First-principles data

Formula & Symmetry & System & Theory & Work function [eV] \\
\hline
PbIr$_2$O$_6$ (0001) surface & P-31m, No. 162 & - & DFT (r2SCAN) & 4.8 \\
Sr2Cu2In & Immm & (001) surface & DFT (PBEsol) & 2.2 \\